First-principles data

| crystal | symmetry | method | lowest optical phonon at the zone centre (negative if imaginary) [cm⁻¹] |
|---|---|---|---|
| Ta2VC3 | I4/mmm | GGA-PBEsol | 133.4 |